Simulation summary

MACE-MPA-0 (machine-learned potential) gives Sn$_{2}$PbCaTe$_{3}$S in C2/m an enthalpy of formation of -0.66 eV per atom.